Calculated properties

compound; symmetry; system; functional; result
PuZn2; P6/mmm, No. 191; -; PBEsol; "density of states within about 0.2 eV of the Fermi level 1.665 states/eV per atom; mean Fermi velocity 1.478 10⁵ m/s; spin polarisation near the Fermi level 71.26 %; shear modulus (Hill average) 50.52 GPa; Young's modulus (Hill average) 125.7 GPa; elastic constant C11 167.3 GPa"
LaGa2Si2; P-3m1; on the lattice of LaAl2Si2; r²SCAN; density of states within about 0.2 eV of the Fermi level 0.439 states/eV per atom
Pd2NiIn4; R-3m, No. 166; -; HSEsol; density of states within about 0.2 eV of the Fermi level 0.391 states/eV per atom
PbGeSi; P-3m1, No. 164; under biaxial strain of +1.2% in the (0001) plane; mTASK; density of states within about 0.2 eV of the Fermi level 0.424 states/eV per atom
Mn2B2Si; Cmmm, No. 65; -; r²SCAN; density of states within about 0.2 eV of the Fermi level 0.381 states/eV per atom
PdAuSn; R3m, No. 160; -; MS-PBEl; "density of states within about 0.2 eV of the Fermi level 0.406 states/eV per atom; mean Fermi velocity 8.946 10⁵ m/s"
CuZrP2; P4/nmm, No. 129; -; PBEsol; "density of states within about 0.2 eV of the Fermi level 0.330 states/eV per atom; shear modulus (Hill average) 71.72 GPa; Young's modulus (Hill average) 185.7 GPa; elastic constant C11 250.6 GPa; elastic constant C12 103.7 GPa; elastic constant C13 104.1 GPa"
V2Au; C2/m, No. 12; under biaxial strain of +0.5% in the (100) plane; mBEEF; density of states within about 0.2 eV of the Fermi level 0.991 states/eV per atom